Computed values

* Yb2Ag3RuSi4 (space group C222): optB88-vdW (remark: doubtful: it includes the strain energy of another functional's geometry) energy relative to the composition-weighted average of YbRu$_2$Si$_2$ and YbAg$_2$Si$_2$ in their I4/mmm forms 49.66 meV atom⁻¹